{"compound": "the aqueous conversion of [TiCl5(H2O)]⁻ (octahedral, singlet) to [TiCl5]⁻ (trigonal bipyramidal, singlet)", "system": "balanced by liquid water", "method": "r2SCAN-D4/SMD//B3LYP-D4 with no outer waters", "remark": "not checked against measurements", "Gibbs energy change under standard-state conditions at 25 °C [kJ/mol]": 15.1}
{"compound": "aqueous conversion of [Hf(HO2)2(OH)2(H2O)2] (distorted pentagonal bipyramidal, singlet, ligand bound by 2 O and 1 OH, protonated at O and coordinated O) to [Hf(HO2)(O2)(OH)(H2O)2] (pentagonal bipyramidal, singlet, ligand bound by 3 O and 1 OH, protonated at coordinated O)", "system": "balanced by liquid water; ligand, in any protonation state: peroxide", "method": "ωB97M-V/SMD//B3LYP-D4 with no outer waters", "remark": "not checked against measurements", "Gibbs energy change under standard-state conditions at 25 °C [kJ/mol]": -9.8}
{"compound": "aqueous conversion of [Ga(C2H7NO)(C2H8NO)(OH)(H2O)2]³⁺ (octahedral, singlet, ligand bound by 2 alcohol OH and 1 amine N, protonated at amine N and coordinated alcohol O ×2) to [Ga(C2H8NO)2(OH)2(H2O)2]³⁺ (octahedral, singlet, ligand bound by 2 alcohol OH, protonated at amine N ×2 and coordinated alcohol O ×2)", "system": "balanced by liquid water; ligand, in any protonation state: ethanolamine", "method": "LC-ωPBE-D3(BJ)/SMD//B3LYP-D4 with no outer waters", "remark": "not checked against measurements", "Gibbs energy change under standard-state conditions at 25 °C [kJ/mol]": 28.6}
{"compound": "the aqueous conversion of [Zn(HO2)3(H2O)2]⁻ (trigonal bipyramidal, singlet, ligand bound by 3 O, protonated at O ×3) to [Zn(HO2)(H2O2)2(OH)2]⁻ (trigonal bipyramidal, singlet, ligand bound by 1 O and 2 OH, protonated at O ×3 and coordinated O ×2)", "system": "balanced by liquid water; ligand, in any protonation state: peroxide", "method": "ωB97M-V/SMD//B3LYP-D4 with 12 explicit outer waters and a learned potential's vibrations", "remark": "not checked against measurements; unsure by about 10 kJ/mol", "Gibbs energy change under standard-state conditions at 25 °C [kJ/mol]": 12.0}
{"compound": "the aqueous conversion of [Fe(OH)3(H2O)]⁻ (distorted tetrahedral, quintet) to [Fe(OH)3]⁻ (trigonal planar, quintet)", "system": "balanced by liquid water", "method": "PBE0-D3(BJ)/SMD//B3LYP-D4 with no outer waters", "remark": "not checked against measurements", "Gibbs energy change under standard-state conditions at 25 °C [kJ/mol]": -21.4}
{"compound": "aqueous conversion of [Ce(C6H4O2)(H2O)7]⁺ (tricapped trigonal prismatic, doublet, ligand bound by 2 phenolic O) to [Ce(C6H4O2)(H2O)7]⁺ (dodecahedral, doublet, ligand bound by 1 phenolic O)", "system": "ligand, in any protonation state: catecholate", "method": "ωB97M-V/SMD//B3LYP-D4 with no outer waters", "remark": "not checked against measurements", "Gibbs energy change under standard-state conditions at 25 °C [kJ/mol]": 19.6}
{"compound": "the aqueous conversion of [Co(C6H5N3)(H2O)5]³⁺ (octahedral, singlet, ligand bound by 1 ring N, protonated at ring N) to [Co(C6H5N3)(H2O)5]³⁺ (octahedral, quintet, ligand bound by 1 ring N, protonated at ring N)", "system": "ligand, in any protonation state: benzotriazole", "method": "r2SCAN-D4/SMD//B3LYP-D4 with no outer waters", "remark": "not checked against measurements", "Gibbs energy change under standard-state conditions at 25 °C [kJ/mol]": 48.2}
{"compound": "the aqueous conversion of [Zn(C2H7NO)(OH)(H2O)]⁺ (distorted tetrahedral, singlet, ligand bound by 1 alcohol OH and 1 amine N, protonated at coordinated alcohol O) to [Zn(C2H7NO)(OH)(H2O)3]⁺ (trigonal bipyramidal, singlet, ligand bound by 1 amine N, protonated at alcohol O)", "system": "balanced by liquid water; ligand, in any protonation state: ethanolamine", "method": "ωB97M-V/SMD//B3LYP-D4 with no outer waters", "remark": "not checked against measurements", "Gibbs energy change under standard-state conditions at 25 °C [kJ/mol]": 12.9}
{"compound": "aqueous conversion of [Ru(C4H4O6)(H2O)3] (octahedral, singlet, ligand bound by 1 alcohol OH and 2 carboxyl O, protonated at alcohol O and coordinated alcohol O) to [Ru(C4H4O6)(H2O)5] (octahedral, singlet, ligand bound by 1 carboxyl O, protonated at alcohol O ×2)", "system": "balanced by liquid water; ligand, in any protonation state: L-tartrate", "method": "ωB97M-V/SMD//B3LYP-D4 with 12 explicit outer waters and a learned potential's vibrations", "remark": "not checked against measurements; unsure by about 10 kJ/mol; a structure keeps a stray imaginary mode", "Gibbs energy change under standard-state conditions at 25 °C [kJ/mol]": 5.0}
{"compound": "aqueous conversion of [Hf(C2O4)(H2O)6]²⁺ (square antiprismatic, singlet, ligand bound by 2 carboxyl O) to [Hf(C2O4)(H2O)5]²⁺ (capped trigonal prismatic, singlet, ligand bound by 2 carboxyl O)", "system": "balanced by liquid water; ligand, in any protonation state: oxalate", "method": "ωB97M-V/SMD//B3LYP-D4 with no outer waters", "remark": "not checked against measurements", "Gibbs energy change under standard-state conditions at 25 °C [kJ/mol]": 11.9}
{"compound": "the aqueous conversion of [Ga(C4H4O5)(H2O)3]⁺ (octahedral, singlet, ligand bound by 1 alcohol OH and 2 carboxyl O, protonated at coordinated alcohol O) to [Ga(C4H4O5)(H2O)4]⁺ (octahedral, singlet, ligand bound by 1 alcohol O and 1 carboxyl O, protonated at carboxyl O)", "system": "balanced by liquid water; ligand, in any protonation state: L-malate", "method": "PBE0-D3(BJ)/SMD//B3LYP-D4 with no outer waters", "remark": "not checked against measurements", "Gibbs energy change under standard-state conditions at 25 °C [kJ/mol]": 3.2}
{"compound": "the aqueous conversion of C10H14N2O8²⁻ (singlet, protonated at amine N ×2) to C10H14N2O8²⁻ (singlet, closed by a hydrogen bond from an acidic OH to another of its oxygens, protonated at amine N and carboxyl O)", "system": "ligand, in any protonation state: ethylenediaminetetraacetate", "method": "PBE0-D3(BJ)/SMD//B3LYP-D4 with no outer waters", "remark": "not checked against measurements", "Gibbs energy change under standard-state conditions at 25 °C [kJ/mol]": 4.9}
{"compound": "aqueous conversion of [BiF2(OH)(H2O)2] (distorted square pyramidal, singlet) to [BiF2(OH)] (trigonal pyramidal, singlet)", "system": "atom balance closed with H2O(liq)", "method": "ωB97M-V/SMD//B3LYP-D4 with no outer waters", "remark": "not checked against measurements", "Gibbs energy change under standard-state conditions at 25 °C [kJ/mol]": -7.8}
{"compound": "aqueous conversion of [Fe(C3H2O4)(H2O)4]⁺ (octahedral, sextet, ligand bound by 2 carboxyl O) to [Fe(C3H3O4)(OH)(H2O)4]⁺ (octahedral, sextet, ligand bound by 1 carboxyl O, protonated at carboxyl O)", "system": "balanced by liquid water; ligand, in any protonation state: malonate", "method": "PBE0-D3(BJ)/SMD//B3LYP-D4 with no outer waters", "remark": "not checked against measurements", "Gibbs energy change under standard-state conditions at 25 °C [kJ/mol]": 19.7}
{"compound": "the aqueous conversion of [MoO3(C6H4O2)]²⁻ (distorted trigonal bipyramidal, singlet, ligand bound by 2 phenolic O) to [MoO3(C6H4O2)(H2O)]²⁻ (octahedral, singlet, ligand bound by 2 phenolic O)", "system": "balanced by liquid water; ligand, in any protonation state: catecholate", "method": "r2SCAN-D4/SMD//B3LYP-D4 with no outer waters", "remark": "not checked against measurements", "Gibbs energy change under standard-state conditions at 25 °C [kJ/mol]": 8.4}
{"compound": "aqueous conversion of [Zn(C7H6N2)(H2O)5]²⁺ (octahedral, singlet, ligand bound by 1 ring N, protonated at ring N) to [Zn(C7H6N2)(H2O)4]²⁺ (trigonal bipyramidal, singlet, ligand bound by 1 ring N, protonated at ring N)", "system": "balanced by liquid water; ligand, in any protonation state: benzimidazole", "method": "LC-ωPBE-D3(BJ)/SMD//B3LYP-D4 with no outer waters", "remark": "not checked against measurements", "Gibbs energy change under standard-state conditions at 25 °C [kJ/mol]": 0.6}
{"compound": "aqueous conversion of [RuO2F(OH)(H2O)] (trigonal bipyramidal, triplet) to [RuO2F(OH)(H2O)] (trigonal bipyramidal, singlet)", "method": "ωB97M-V/SMD//B3LYP-D4 with no outer waters", "remark": "not checked against measurements", "Gibbs energy change under standard-state conditions at 25 °C [kJ/mol]": 4.4}
{"compound": "aqueous conversion of [Fe(OH)2(H2O)3] (distorted trigonal bipyramidal, quintet) to [Fe(OH)2(H2O)] (trigonal planar, quintet)", "system": "atom balance closed with H2O(liq)", "method": "PBE0-D3(BJ)/SMD//B3LYP-D4 with no outer waters", "remark": "not checked against measurements", "Gibbs energy change under standard-state conditions at 25 °C [kJ/mol]": 8.6}
{"compound": "aqueous conversion of [Co(C2H8N2)2(H2O)2]²⁺ (octahedral, quartet, ligand bound by 4 amine N) to [Co(C2H8N2)2(H2O)2]²⁺ (octahedral, doublet, ligand bound by 4 amine N)", "system": "ligand, in any protonation state: ethylenediamine", "method": "ωB97M-V/SMD//B3LYP-D4 with no outer waters", "remark": "not checked against measurements", "Gibbs energy change under standard-state conditions at 25 °C [kJ/mol]": 13.6}
{"compound": "the aqueous conversion of [Ga(C3H2O4)(H2O)4]⁺ (octahedral, singlet, ligand bound by 2 carboxyl O) to [Ga(C3H3O4)(OH)(H2O)4]⁺ (octahedral, singlet, ligand bound by 1 carboxyl O, protonated at carboxyl O)", "system": "balanced by liquid water; ligand, in any protonation state: malonate", "method": "r2SCAN-D4/SMD//B3LYP-D4 with no outer waters", "remark": "not checked against measurements", "Gibbs energy change under standard-state conditions at 25 °C [kJ/mol]": 12.9}
{"compound": "aqueous conversion of [Hg(C3H4N2)(OH)(H2O)]⁺ (T-shaped, singlet, ligand bound by 1 ring N, protonated at ring N) to [Hg(C3H4N2)(OH)]⁺ (linear, singlet, ligand bound by 1 ring N, protonated at ring N)", "system": "balanced by liquid water; ligand, in any protonation state: imidazole", "method": "PBE0-D3(BJ)/SMD//B3LYP-D4 with no outer waters", "remark": "not checked against measurements", "Gibbs energy change under standard-state conditions at 25 °C [kJ/mol]": -5.2}
{"compound": "the aqueous conversion of [Sb(C4H3O6)(OH)]⁻ (distorted trigonal pyramidal, singlet, ligand bound by 1 alcohol O and 1 carboxyl O, protonated at alcohol O) to [Sb(C4H3O6)(OH)(H2O)]⁻ (seesaw, singlet, ligand bound by 1 alcohol O and 1 carboxyl O, protonated at alcohol O)", "system": "balanced by liquid water; ligand, in any protonation state: L-tartrate", "method": "PBE0-D3(BJ)/SMD//B3LYP-D4 with no outer waters", "remark": "not checked against measurements", "Gibbs energy change under standard-state conditions at 25 °C [kJ/mol]": 7.4}
{"compound": "aqueous conversion of [Fe(C4H3O6)(H2O)3] (octahedral, sextet, ligand bound by 1 alcohol O and 2 carboxyl O, protonated at alcohol O) to [Fe(C4H4O6)(OH)(H2O)2] (octahedral, sextet, ligand bound by 1 alcohol OH and 2 carboxyl O, protonated at alcohol O and coordinated alcohol O)", "system": "balanced by liquid water; ligand, in any protonation state: L-tartrate", "method": "r2SCAN-D4/SMD//B3LYP-D4 with no outer waters", "remark": "not checked against measurements", "Gibbs energy change under standard-state conditions at 25 °C [kJ/mol]": 13.6}
{"compound": "aqueous conversion of [Zn(C2H3N)(H2O)5]²⁺ (octahedral, singlet, ligand bound by 1 N) to [Zn(C2H3N)(H2O)4]²⁺ (trigonal bipyramidal, singlet, ligand bound by 1 N)", "system": "balanced by liquid water; ligand, in any protonation state: acetonitrile", "method": "PBE0-D3(BJ)/SMD//B3LYP-D4 with no outer waters", "remark": "not checked against measurements", "Gibbs energy change under standard-state conditions at 25 °C [kJ/mol]": 11.0}
{"compound": "the aqueous conversion of [MoO2(C2H3O3)(OH)(H2O)] (distorted octahedral, singlet, ligand bound by 1 alcohol OH and 1 carboxyl O, protonated at coordinated alcohol O) to [MoO2(C2H3O3)(OH)] (trigonal bipyramidal, singlet, ligand bound by 1 alcohol O and 1 carboxyl O, protonated at carboxyl O)", "system": "balanced by liquid water; ligand, in any protonation state: glycolate", "method": "r2SCAN-D4/SMD//B3LYP-D4 with no outer waters", "remark": "not checked against measurements", "Gibbs energy change under standard-state conditions at 25 °C [kJ/mol]": -0.4}
{"compound": "aqueous conversion of [Cd(C3H4N2)(OH)(H2O)4]⁺ (octahedral, singlet, ligand bound by 1 ring N, protonated at ring N) to [Cd(C3H4N2)(OH)(H2O)3]⁺ (trigonal bipyramidal, singlet, ligand bound by 1 ring N, protonated at ring N)", "system": "balanced by liquid water; ligand, in any protonation state: imidazole", "method": "r2SCAN-D4/SMD//B3LYP-D4 with no outer waters", "remark": "not checked against measurements", "Gibbs energy change under standard-state conditions at 25 °C [kJ/mol]": -0.7}
{"compound": "change from [CrO₂Cl₂(H₂O)₂] (distorted octahedron, spin multiplicity 1) to [CrO₂Cl₂(H₂O)] (trigonal bipyramid, spin multiplicity 1) in aqueous medium", "system": "atom balance closed with H2O(liq)", "method": "PBE0-D3(BJ)/SMD//B3LYP-D4 with no outer waters", "remark": "not checked against measurements", "Gibbs energy change under standard-state conditions at 25 °C [kJ/mol]": -7.0}
{"compound": "the aqueous conversion of [In(C3H5NO2S)(H2O)4]⁺ (distorted octahedral, singlet, ligand bound by 1 amine N and 1 thiol S) to [In(C3H5NO2S)(H2O)5]⁺ (pentagonal bipyramidal, singlet, ligand bound by 1 amine N and 1 thiol S)", "system": "balanced by liquid water; ligand, in any protonation state: L-cysteinate", "method": "r2SCAN-D4/SMD//B3LYP-D4 with no outer waters", "remark": "not checked against measurements", "Gibbs energy change under standard-state conditions at 25 °C [kJ/mol]": 22.9}
{"compound": "aqueous conversion of [In(CH2N5)(CH3N5)(OH)(H2O)3]⁺ (octahedral, singlet, ligand bound by 2 ring N, protonated at ring N) to [In(CH2N5)(CH3N5)(OH)(H2O)4]⁺ (capped trigonal prismatic, singlet, ligand bound by 2 ring N, protonated at ring N)", "system": "balanced by liquid water; ligand, in any protonation state: 5-aminotetrazolate", "method": "ωB97M-V/SMD//B3LYP-D4 with 12 explicit outer waters and a learned potential's vibrations", "remark": "not checked against measurements; unsure by about 10 kJ/mol", "Gibbs energy change under standard-state conditions at 25 °C [kJ/mol]": 34.0}
{"compound": "aqueous conversion of [Fe(HP2O7)(OH)(H2O)3]⁻ (octahedral, sextet, ligand bound by 2 phosphoryl O, protonated at phosphoryl O) to [Fe(P2O7)(H2O)4]⁻ (octahedral, sextet, ligand bound by 2 phosphoryl O)", "system": "balanced by liquid water; ligand, in any protonation state: pyrophosphate", "method": "LC-ωPBE-D3(BJ)/SMD//B3LYP-D4 with no outer waters", "remark": "not checked against measurements", "Gibbs energy change under standard-state conditions at 25 °C [kJ/mol]": 5.3}
{"compound": "aqueous conversion of [ScF(H2O)5]²⁺ (octahedral, singlet) to [ScF(H2O)6]²⁺ (pentagonal bipyramidal, singlet)", "system": "atom balance closed with H2O(liq)", "method": "LC-ωPBE-D3(BJ)/SMD//B3LYP-D4 with no outer waters", "remark": "not checked against measurements", "Gibbs energy change under standard-state conditions at 25 °C [kJ/mol]": 18.6}
{"compound": "aqueous conversion of [La(NH2OH)(H2O)7]³⁺ (dodecahedral, singlet, ligand bound by 1 O on N, protonated at amine N) to [La(NH2OH)(H2O)7]³⁺ (square antiprismatic, singlet, ligand bound by 1 amine N, protonated at O on N)", "system": "ligand, in any protonation state: hydroxylamine", "method": "ωB97M-V/SMD//B3LYP-D4 with no outer waters", "remark": "not checked against measurements", "Gibbs energy change under standard-state conditions at 25 °C [kJ/mol]": 9.3}